(102) PrAsTe surface (#62) by r2SCAN+rVV10 (remark: may be polar) => surface energy 0.89 J/m2
(21-31) HP-SnPtLa surface by r2SCAN+rVV10 => surface energy 1.28 J/m2